Computed values

r2SCAN predicts that Zn$_{3}$CuS$_{4}$ (space group P-43m, No. 215) has a volume per atom of 19 Å³/atom.